Calculated properties

tantalum nitride (TaN) [#225] (pure shear stress on the (111) plane in the [11-2] direction) was studied in r²SCAN (remark: in r2SCAN the structure is unstable, or nearly so, even before it's strained), where its shortest Ta-N distance (among the unstrained crystal's neighbours, at the highest stress) equals 2.17 Å and its longest Ta-N distance (among the unstrained crystal's neighbours, at the highest stress) equals 2.22 Å.